First-principles data

## copper (No. 225), (100) cleavage with La replacing Cu atoms at the fracture plane, 3.92 La per nm² or 1 per 4 primitive cells of the plane, neutral cell, cut between atomic planes 1.79 Å apart
r²SCAN results
remark: this method missed its lab check
change in relaxed work of separation per La atom (bulk-to-surface segregation energy, negative if embrittling): -3.50 eV
relative change in relaxed work of separation with respect to the pure crystal: -63.1 %